crystal, system, theory, "mean distance from B to 3 Si neighbours (for the defect's B, 64-site cell, one k-point) [Å]", "bond length Al-B (at the defect, 64-site cell, one k-point) [Å]"
Si, "defect pair of Al at a substitutional site and B at a substitutional site, -1 charge state, C_3v configuration", HSE06 at r2SCAN's lattice, 2.053, 2.282